First-principles data

When Mg2Cd2ZnTe5 (space group Imm2) is calculated with PET-OMat-S (machine-learned potential), the bulk elastic modulus is 36 GPa. When FePS (space group P2_1/c) is calculated with r2SCAN, the bulk elastic modulus is 170 GPa. We ran PBEsol on NbRu6Si5 (space group Cmmm) and found that its bulk elastic modulus is 268 GPa. When AgCuNi12Co2 (space group Cmmm) is calculated with SevenNet-0 (machine-learned potential), the bulk elastic modulus is 194 GPa. When Hg2TlRbSb2 (space group P-3m1) is calculated with PBEsol, the bulk elastic modulus is 26 GPa. We ran SevenNet-l3i5 (machine-learned potential) on RhMo2Ta3 (space group P4/mmm) and found that its bulk elastic modulus is 235 GPa. We ran r2SCAN on Ir13Cr3 (space group Amm2) and found that its bulk elastic modulus is 316 GPa. We ran r2SCAN+D3(BJ) on Pt3NbS3Se5 (space group P3m1) and found that its bulk elastic modulus is 45 GPa. When Ba2CuP2 (space group Cmc21) is calculated with PET-MAD-S 1.6 (machine-learned potential), the bulk elastic modulus is 44 GPa. When Ni6MnZr (space group P4/mmm) is calculated with MACE-MPA-0 (machine-learned potential), the bulk elastic modulus is 188 GPa. When MnZn2O3 (space group P-3m1) is calculated with rigid-ion Morse (force field), the bulk elastic modulus is 166 GPa. We ran PET-OMAD-S (machine-learned potential) on Ga2B2N3P (space group R3m) and found that its bulk elastic modulus is 195 GPa.